tetragonal perovskite BaTiO3, iridium-for-titanium substitution (Ir_Ti) by DD-RSH-CAM (remark: the perfect host is probably unstable at 0 K) => nearest-neighbour Ir–O distance, charge state 0 1.99 Å, Ir off-site displacement, q = 0 0.15 Å, nearest-neighbour Ir–O distance, charge state -1 2.07 Å, Ir off-site displacement, q = -1 0.15 Å
rhombohedral YOF (R-3m), iridium-for-yttrium substitution (Ir_Y) by r2SCAN meta-GGA => nearest-neighbour Ir–O distance, charge state -2 2.03 Å, Ir off-site displacement, q = -2 1.22 Å